Computed values

crystal; space group; system; method; remark; E_vac − E_F [eV]
Ti2Co3Si (10-10); No. 194; 12.4 Å film; DFT (PBEsol); -; 4.3
Y3AgZn2; P4/mmm; (101) surface, 13.4 Å film; DFT-LDA; -; 3.6
BaCuZn2 (11-20); No. 166; 6.4 Å film; DFT (r2SCAN); -; 2.8
MgScZnIn (110); No. 216; 16.8 Å film; hybrid DFT (HSE06); -; 4.2
Hf2TiSe2Te4; -; sheet; hybrid DFT (HSE06); -; 5.0
IrBi2 (001); No. 12; 5.8 Å film; hybrid DFT (HSE06); doubtful: the cells may differ in a second way, such as a distortion that only some of them made, so their differences needn't come from the stated change; 4.2
Ag2In2Sn (100); No. 127; 16.4 Å film; DFT (PBEsol); -; 4.2
Ni2Au3CuSn6 (11-20); No. 162; 7.2 Å film; vdW-DF-cx; -; 4.3